Calculated properties

| Formula | Symmetry | Case | Method | Result |
|---|---|---|---|---|
| Hg2Cd4S3Se3 | P3m1 | (0001)-plane biaxial strain: +1.6%, cell clamped out of plane | PET-MAD-S 1.6 (machine-learned potential) | energy relative to the unstrained cell 5.034 meV/atom; mean in-plane stress, positive in tension 1.784 GPa |
| rock-salt TlCl | Fm-3m | +2% biaxial strain in the (110) plane | GAM | energy relative to the unstrained cell 1.749 meV/atom; mean in-plane stress, positive in tension 0.526 GPa |
| CsIn3 | I-4m2 | -1.5% [001] uniaxial strain, lateral dimensions fixed | PET-OMAD-S (machine-learned potential) | energy relative to the unstrained cell 1.223 meV/atom; uniaxial stress, positive in tension -0.771 GPa |
| MgHgPb2As4 | I-4 | +1% biaxial strain in the (001) plane | PBEsol | energy relative to the unstrained cell 0.922 meV/atom; mean in-plane stress, positive in tension 0.516 GPa |